{"compound": "Ga3Te2S", "space_group": "C2/m", "method": "r2SCAN+D3(BJ)", "volume per atom [Å³ per atom]": 28}